r2SCAN+rVV10 predicts that Bi substituting for Ge in orthorhombic GeS (Pnma) (1 in 16) (remark: doubtful) has a substitution energy of 0.7 eV.
DFT (r2SCAN) predicts that neutral antisite titanium on the aluminum sublattice (site 2 of 3) in intermetallic Ti6CuAl5 (Cmmm, No. 65) (cell size N_atoms = 36) has a mean outward shift of the defect site's first shell of neighbours of 0.005 Å and a largest shift of a host atom of 0.070 Å.
DFT-PBEsol predicts that a sheet of WSTe has an ionization potential of 5.0 eV.
DFT (r2SCAN) gives intermetallic Sc3RuAl2 (P4/mmm, No. 123) a lattice constant a of 3.309 Å and a lattice constant c of 10.02 Å.